compound; symmetry; method; work function Φ [eV]
Sc3SiB4(11-21); P-6m2; r2SCAN; 2.9